DFT results

Q: What does B2GP-PLYP-D3(BJ)//ωB97X-D3(BJ) give for the gas-phase dissociative ionization e⁻ + Zr(vinyl)(OMe)3 → Zr(OMe)3 + C2H3⁺ + 2 e⁻ (remark: not checked against measurements)?
A: The thermodynamic energy threshold E_thr at 0 K is 12.04 eV.

Q: What does r2SCAN-D4//ωB97X-D3(BJ) give for the gas-phase ion-pair formation e⁻ + InMe(NCO) → InMe⁺ + NCO⁻ + e⁻ (remark: not checked against measurements)?
A: The thermodynamic energy threshold E_thr at 0 K is 6.62 eV.

Task: estimate the B2GP-PLYP-D3(BJ)//ωB97X-D3(BJ) result for the gas-phase dissociative ionization e⁻ + MgCp2 → MgCp + Cp⁺ + 2 e⁻ (remark: not checked against measurements).
Answer: thermodynamic energy threshold E_thr at 0 K 11.66 eV

Task: estimate the ωB97M-V//ωB97X-D3(BJ) result for the gas-phase ion-pair formation e⁻ + RhFCl2 → RhFCl⁺ + Cl⁻ + e⁻ (remark: not checked against measurements; a ground state's spin is unsure).
Answer: thermodynamic energy threshold E_thr at 0 K 8.88 eV

Task: estimate the PBE0-D3(BJ)//ωB97X-D3(BJ) result for the gas-phase ion-pair formation e⁻ + Mo(CO)5(CNMe) → Mo(CO)5⁺ + CNMe⁻ (as loosely held pieces) + e⁻ (CNMe: methyl isocyanide) (remark: not checked against measurements).
Answer: thermodynamic energy threshold E_thr at 0 K 10.55 eV

Q: What does r2SCAN-D4//ωB97X-D3(BJ) give for the gas-phase ion-pair formation e⁻ + SiEt(OMe)3 → Si(OMe)3⁺ + C2H5⁻ + e⁻ (remark: not checked against measurements)?
A: The thermodynamic energy threshold E_thr at 0 K is 10.24 eV.

Task: estimate the CCSD(T)//ωB97X-D3(BJ) result for the gas-phase DEA reaction GaH2(NH2) + e⁻ → GaH(NH2)⁻ + H (remark: not checked against measurements).
Answer: thermodynamic energy threshold E_thr at 0 K 2.28 eV

Task: estimate the PBE0-D3(BJ)//ωB97X-D3(BJ) result for the gas-phase ion-pair formation e⁻ + GeCl3(NMe2) → GeCl2(NMe2)⁺ + Cl⁻ + e⁻ (remark: not checked against measurements).
Answer: thermodynamic energy threshold E_thr at 0 K 7.58 eV

Q: What does B2GP-PLYP-D3(BJ)//ωB97X-D3(BJ) give for the gas-phase dissociative ionization e⁻ + GeCl2(OtBu) → GeCl2⁺ + OtBu + 2 e⁻ (remark: not checked against measurements)?
A: The thermodynamic energy threshold E_thr at 0 K is 11.97 eV.

Task: estimate the B2GP-PLYP-D3(BJ)//ωB97X-D3(BJ) result for the gas-phase dissociative electron attachment e⁻ + Al(iBu)Cl2 → AlCl2 + iBu⁻ (remark: not checked against measurements).
Answer: thermodynamic energy threshold E_thr at 0 K 3.37 eV

Q: What does B2GP-PLYP-D3(BJ)//ωB97X-D3(BJ) give for the gas-phase dipolar dissociation e⁻ + Ti(SH) → Ti⁺ + SH⁻ + e⁻ (remark: not checked against measurements)?
A: The thermodynamic energy threshold E_thr at 0 K is 7.68 eV.

Task: estimate the CCSD(T)//ωB97X-D3(BJ) result for the gas-phase dissociative electron attachment e⁻ + SiCpF2 → SiF2 + Cp⁻ (remark: not checked against measurements).
Answer: thermodynamic energy threshold E_thr at 0 K -0.79 eV

Task: estimate the PBE0-D3(BJ)//ωB97X-D3(BJ) result for the gas-phase dissociative electron attachment e⁻ + AsH2(CF3) → AsH2 + CF3⁻ (remark: not checked against measurements).
Answer: thermodynamic energy threshold E_thr at 0 K 1.10 eV

Task: estimate the ωB97M-V//ωB97X-D3(BJ) result for the gas-phase dissociative electron attachment e⁻ + TiCp2Me2 → TiCpMe2⁻ + Cp (remark: not checked against measurements).
Answer: thermodynamic energy threshold E_thr at 0 K 2.43 eV

Task: estimate the PBE0-D3(BJ)//ωB97X-D3(BJ) result for the gas-phase dissociative electron attachment e⁻ + APTES → CH3CH2OSi(OCH2CH3)CH2CH2CH2NH2 + OEt⁻ (parent molecule: (3-aminopropyl)triethoxysilane) (remark: not checked against measurements).
Answer: thermodynamic energy threshold E_thr at 0 K 3.35 eV

Q: What does ωB97M-V//ωB97X-D3(BJ) give for the gas-phase dissociative electron attachment e⁻ + MoCpH(CO)3 → MoH(CO)3⁻ + Cp (remark: not checked against measurements)?
A: The thermodynamic energy threshold E_thr at 0 K is 2.26 eV.

Q: What does B2GP-PLYP-D3(BJ)//ωB97X-D3(BJ) give for the gas-phase ion-pair formation e⁻ + InMe(Me-amd) → InMe⁺ + Me-amd⁻ + e⁻ (Me-amd: N,N'-dimethylacetamidinato) (remark: not checked against measurements)?
A: The thermodynamic energy threshold E_thr at 0 K is 7.60 eV.

Q: What does ωB97M-V//ωB97X-D3(BJ) give for the gas-phase dissociative electron attachment e⁻ + MoCl2(OEt) → MoCl2 + OEt⁻ (remark: not checked against measurements)?
A: The thermodynamic energy threshold E_thr at 0 K is 2.26 eV.

Task: estimate the r2SCAN-D4//ωB97X-D3(BJ) result for the gas-phase dissociative ionization e⁻ + Se(SiMe3)Cl → Se(SiMe3) + Cl⁺ + 2 e⁻ (remark: not checked against measurements).
Answer: thermodynamic energy threshold E_thr at 0 K 15.66 eV

Q: What does r2SCAN-D4//ωB97X-D3(BJ) give for the gas-phase dissociative electron attachment e⁻ + C2HF5 → CHF2CF2 + F⁻ (parent molecule: pentafluoroethane) (remark: not checked against measurements)?
A: The thermodynamic energy threshold E_thr at 0 K is 1.94 eV.

Q: What does r2SCAN-D4//ωB97X-D3(BJ) give for the gas-phase dissociative ionization e⁻ + RuMeF3 → RuMeF2⁺ + F + 2 e⁻ (remark: not checked against measurements; a ground state's spin is unsure)?
A: The thermodynamic energy threshold E_thr at 0 K is 12.85 eV.

Task: estimate the PBE0-D3(BJ)//ωB97X-D3(BJ) result for the gas-phase dissociative electron attachment e⁻ + tBuSH → StBu⁻ + H (parent molecule: tert-butanethiol) (remark: not checked against measurements).
Answer: thermodynamic energy threshold E_thr at 0 K 1.68 eV

Q: What does CCSD(T)//ωB97X-D3(BJ) give for the gas-phase ion-pair formation e⁻ + TiMeF → TiMe⁺ + F⁻ + e⁻ (remark: not checked against measurements)?
A: The thermodynamic energy threshold E_thr at 0 K is 9.59 eV.

Task: estimate the ωB97M-V//ωB97X-D3(BJ) result for the gas-phase dissociative electron attachment e⁻ + GeCl3(Me-amd) → GeCl3⁻ + Me-amd (Me-amd: N,N'-dimethylacetamidinato) (remark: not checked against measurements).
Answer: thermodynamic energy threshold E_thr at 0 K -0.57 eV

Q: What does PBE0-D3(BJ)//ωB97X-D3(BJ) give for the gas-phase dissociative ionization e⁻ + Ta(CF3)F4 → TaF4 + CF3⁺ + 2 e⁻ (remark: not checked against measurements)?
A: The thermodynamic energy threshold E_thr at 0 K is 11.63 eV.

Q: What does CCSD(T)//ωB97X-D3(BJ) give for the gas-phase dissociative ionization e⁻ + SiMeCl2 → SiCl2⁺ + CH3 + 2 e⁻ (remark: not checked against measurements)?
A: The thermodynamic energy threshold E_thr at 0 K is 11.62 eV.

Task: estimate the PBE0-D3(BJ)//ωB97X-D3(BJ) result for the gas-phase dissociative electron attachment e⁻ + TiCp2Cl2 → TiCp2Cl + Cl⁻ (remark: not checked against measurements).
Answer: thermodynamic energy threshold E_thr at 0 K -0.44 eV

Q: What does B2GP-PLYP-D3(BJ)//ωB97X-D3(BJ) give for dissociative ionization of gas-phase GaClI2 by electron impact to give GaClI⁺ + I + 2e⁻ (remark: not checked against measurements)?
A: The thermodynamic energy threshold E_thr at 0 K is 10.54 eV.

Q: What does B2GP-PLYP-D3(BJ)//ωB97X-D3(BJ) give for the gas-phase DEA reaction TaHCl3 + e⁻ → TaCl3⁻ + H (remark: not checked against measurements; a ground state's spin is unsure)?
A: The thermodynamic energy threshold E_thr at 0 K is 1.54 eV.

Task: estimate the PBE0-D3(BJ)//ωB97X-D3(BJ) result for the appearance of Br⁺ from gaseous RuBr2(CO)2 under electron impact (co-products: RuBr(CO)2 + 2 e⁻) (remark: not checked against measurements).
Answer: thermodynamic energy threshold E_thr at 0 K 14.22 eV

Q: What does r2SCAN-D4//ωB97X-D3(BJ) give for the gas-phase dissociative electron attachment e⁻ + GeMe2(OMe) → GeMe2⁻ + OCH3 (remark: not checked against measurements)?
A: The thermodynamic energy threshold E_thr at 0 K is 2.00 eV.

Task: estimate the PBE0-D3(BJ)//ωB97X-D3(BJ) result for the gas-phase dissociative ionization e⁻ + SiFBrI2 → SiFI2⁺ + Br + 2 e⁻ (remark: not checked against measurements).
Answer: thermodynamic energy threshold E_thr at 0 K 11.37 eV